DFT results

Task: estimate the r2SCAN result for Ni8ZnSi2 (space group Immm).
Answer: real permittivity ε′ at 633 nm -11 and imaginary relative permittivity (2nk) at 633 nm 19

Q: What does r2SCAN give for LaIn2S4 (space group Cmcm, #63)?
A: The real permittivity ε′ at 633 nm is 4.4 and the imaginary relative permittivity (2nk) at 633 nm is 2.5.

Q: What does r2SCAN give for Mg5Ga4Sn (space group P4/mmm, #123)?
A: The real permittivity ε′ at 633 nm is -22 and the imaginary relative permittivity (2nk) at 633 nm is 18.

Q: What does r2SCAN give for Ca3Pt8Bi (space group R3m)?
A: The real permittivity ε′ at 633 nm is -0.32 and the imaginary relative permittivity (2nk) at 633 nm is 22.

Task: estimate the r2SCAN result for Zr9Mo4B (space group P63/mmc).
Answer: real permittivity ε′ at 633 nm 1.5 and imaginary relative permittivity (2nk) at 633 nm 30

Q: What does r2SCAN give for ZnGa7 (space group Fm-3m)?
A: The real permittivity ε′ at 633 nm is -63 and the imaginary relative permittivity (2nk) at 633 nm is 17.

Task: estimate the r2SCAN result for Rh2ZrAl (space group I4/mmm, #139).
Answer: real permittivity ε′ at 633 nm 6.2 and imaginary relative permittivity (2nk) at 633 nm 20

Task: estimate the r2SCAN result for MgRuCuZn (space group Pmmm, #47).
Answer: real permittivity ε′ at 633 nm 7.5 and imaginary relative permittivity (2nk) at 633 nm 18

Task: estimate the r2SCAN result for HfIrPtZn (space group F-43m).
Answer: real permittivity ε′ at 633 nm -4.2 and imaginary relative permittivity (2nk) at 633 nm 12

Task: estimate the r2SCAN result for Ca3Ir2Ge4 (space group C2/m, #12).
Answer: real permittivity ε′ at 633 nm 3.3 and imaginary relative permittivity (2nk) at 633 nm 14

Task: estimate the r2SCAN result for TbCu2In (space group Fm-3m, #225).
Answer: real permittivity ε′ at 633 nm 3.4 and imaginary relative permittivity (2nk) at 633 nm 15

Q: What does r2SCAN give for Ca3ScIn12 (space group P4/mmm, #123)?
A: The real permittivity ε′ at 633 nm is -26 and the imaginary relative permittivity (2nk) at 633 nm is 19.

Q: What does r2SCAN give for Sc4Zr5 (space group I4/mmm, #139)?
A: The real permittivity ε′ at 633 nm is -6.0 and the imaginary relative permittivity (2nk) at 633 nm is 16.

Q: What does r²SCAN+U give for W3O8 (space group Cmmm, #65)?
A: The real permittivity ε′ at 633 nm is 2.3 and the imaginary relative permittivity (2nk) at 633 nm is 1.3.

Q: What does r2SCAN give for SmRe2 (space group P63/mmc)?
A: The real permittivity ε′ at 633 nm is -5.3 and the imaginary relative permittivity (2nk) at 633 nm is 28.

Q: What does r2SCAN give for Sr3Cu3Zn (space group Cmcm, #63)?
A: The real permittivity ε′ at 633 nm is -10 and the imaginary relative permittivity (2nk) at 633 nm is 11.

Task: estimate the r2SCAN result for Pd2AlBi (space group P4/mmm).
Answer: real permittivity ε′ at 633 nm -4.4 and imaginary relative permittivity (2nk) at 633 nm 25

Q: What does r2SCAN give for NaCuTiSeS2 (space group Cmcm, #63)?
A: The real permittivity ε′ at 633 nm is 2.2 and the imaginary relative permittivity (2nk) at 633 nm is 14.

Q: What does r²SCAN+rVV10 give for La5AsS5 (space group C2/m, #12)?
A: The real permittivity ε′ at 633 nm is 4.1 and the imaginary relative permittivity (2nk) at 633 nm is 0.79.

Task: estimate the r2SCAN result for Y2Rh5SnB2 (space group P4/mbm, #127).
Answer: real permittivity ε′ at 633 nm 6.1 and imaginary relative permittivity (2nk) at 633 nm 18

Task: estimate the r2SCAN result for ZrTiCu2 (space group Fm-3m).
Answer: real permittivity ε′ at 633 nm -2.2 and imaginary relative permittivity (2nk) at 633 nm 9.7

Task: estimate the r2SCAN result for La3Ag2Sn4 (space group C2/m, #12).
Answer: real permittivity ε′ at 633 nm 1.8 and imaginary relative permittivity (2nk) at 633 nm 19

Task: estimate the r2SCAN result for Bi2ZnF11 (space group Ibam, #72).
Answer: real permittivity ε′ at 633 nm 2.3 and imaginary relative permittivity (2nk) at 633 nm 0.08

Task: estimate the r2SCAN result for Y6Si5 (space group Ibam, #72).
Answer: real permittivity ε′ at 633 nm 4.8 and imaginary relative permittivity (2nk) at 633 nm 18